An In atom (with a share of the trapped electrons; neighbours O at 2.24, 2.24, 2.26 and 2.32 Å; nearest metal Zn at 2.72 Å; 2.08 Å from the defect) at an O vacancy (charge 0; the missing O was bonded to 3 In and 1 Zn; nearest metals Zn at 1.8 Å, In at 2.1 Å, In at 2.6 Å, In at 2.7 Å and Ga at 3.1 Å) in amorphous phase of In-Ga-Zn-O with 4:2:3 cation stoichiometry was studied in r²SCAN (remark: not checked against measurements; a learned potential made the glass; with the core hole its sign may differ), where its initial-state In 1s binding-energy shift (relative to its element's mean in the defect-free film) equals 0.26 eV and its initial-state In 1s binding-energy shift (relative to the same atom without the defect) equals 0.19 eV.
Within r²SCAN + transition-state theory, an O vacancy in amorphous In-Ga-Zn oxide (In:Ga:Zn = 1:4:1) (174-atom sample no. 8) (remark: a learned potential made the glass; not checked against measurements) is found to have a log10 of the defect's diffusivity in cm²/s (at 100 °C, Fermi level at the conduction band minimum, with trapping at charge 0) of -16.1, a log10 of the defect's diffusivity in cm²/s (at 200 °C, Fermi level at the conduction band minimum, with trapping at charge 0) of -13.1, a log10 of the defect's diffusivity in cm²/s (at 300 °C, Fermi level at the conduction band minimum, with trapping at charge 0) of -11.1 and a log10 of the defect's diffusivity in cm²/s (at 400 °C, Fermi level at the conduction band minimum, with trapping at charge 0) of -9.7.
A vacancy of O next to interstitial H in monoclinic ZrO2 [P21/c] (in its lowest form at each charge) was studied in HSE06 (remark: the supercell may bias an open shell's anisotropy; not checked against measurements), where its slope of the formation energy with tensile biaxial strain in the (001) plane (charge -2, Fermi level at the valence band top) equals -178 meV/% and its slope of the formation energy with tensile strain under uniaxial stress along [100] (charge -2, Fermi level at the valence band top) equals -99 meV/%.
Within rev-vdW-DF2//r²SCAN+rVV10, the reaction HfH3* + F* + SiH4(g) → HfH4* + SiH3F(g) at a top Hf atom (originally bonded to 5 F and 1 O) on amorphous HfO<sub>2</sub> with 6.7 F/nm² (1.19 nm² supercell) (remark: not checked against measurements; one patch of a glass that a learned potential made; the surface is metastable, as it has a lower form) is found to have a reaction energy of the ligand's uptake of 0.98 eV.
Within r²SCAN-D4//ωB97X-D3(BJ), the gas-phase reaction CoCp(CO) + B(OH)(OSiH3)2 → CoH(OB(OSiH3)2)Cp(CO) (second reactant: a molecular model of boron's hydroxyl; surface modeled: silica) (remark: not checked against measurements) is found to have a reaction enthalpy at 298 K of -25.8 kJ/mol.
Substitutional Cu on the Al site in sapphire (Al<sub>2</sub>O<sub>3</sub>) (charge -1, spin 1/2, about C1 symmetry, nucleus: O with 3 Al at 1.80 to 1.92 Å and 1 Cu at 2.16 Å, 2.16 Å from the atom with the most spin) was studied in HSE06, where its principal ¹⁷O hyperfine value (smallest in size) equals -3.43 MHz, its principal ¹⁷O hyperfine value (middle in size) equals -3.54 MHz, its principal ¹⁷O hyperfine value (largest in size) equals -14.5 MHz and its core-polarization part of the isotropic ¹⁷O hyperfine coupling equals 2.32 MHz.
Within rev-vdW-DF2, the reaction cyclo[C(CH2CH3)(SiCl2)CHCHCHCH]* → (EtCp)* + SiCl2* on Si-terminated CoSi2(111) (remark: not checked against measurements) is found to have a reaction energy (each species adsorbed separately) of -0.21 eV.
Within r²SCAN, a Zn atom (bonded to 4 O; 3.92 Å from the defect) at an O vacancy holding one H (charge +1; as H on metal; the missing O was bonded to 2 Ga and 1 Zn; nearest metals Ga at 1.8 Å, Zn at 1.9 Å, Zn at 2.5 Å, Ga at 3.2 Å and Zn at 3.6 Å) in amorphous Ga-Zn-O with Ga:Zn = 1:2 (remark: such values missed their lab check; a learned potential made the glass; includes a lasting rearrangement of the glass) is found to have a quadrupole coupling C_Q of ⁶⁷Zn of 27.1 MHz and a field-gradient asymmetry η of 0.80.